DFT results

We ran DFT (r2SCAN) on WC-type NbN and found that its cell length a is 2.953 Å, its c-axis length is 2.876 Å, its crystallographic density Dx is 8.174 g/cc, its nearest-neighbor distance averaged over all atoms is 2.230 Å, its minimum first-shell coordination distance d_min of N is 2.230 Å and its maximum first-shell N–neighbour separation r_max is 2.230 Å. When it is measured, a = 2.95 Å (WC type, Nb-rich limit of homogeneity range). When NbN (B1 (NaCl), Fm-3m) is measured, the density is 8.43 g/cm³.